Calculated properties

[HSE06 ΔSCF on r2SCAN geometries] a-InGaZnO4, In atom (with a share of the trapped electrons; neighbours O at 2.07 and 2.19 Å; nearest metal Zn at 2.67 Å; 1.97 Å from the defect) at an O vacancy holding one H (charge -1; as H on metal; the missing O was bonded to 3 In and 1 Zn; nearest metals Zn at 1.6 Å, In at 2.0 Å, In at 2.3 Å, In at 2.5 Å and Ga at 3.6 Å) (remark: not checked against measurements; a learned potential made the glass; metals trap two of the electrons, and in HSE06 such forms are almost never as stable as charge +1; without the cell's charged background, about 0.2 eV higher per unit of positive charge): In 3d core-level shift (CLS) from the mean In binding energy in the pristine film = -0.12 eV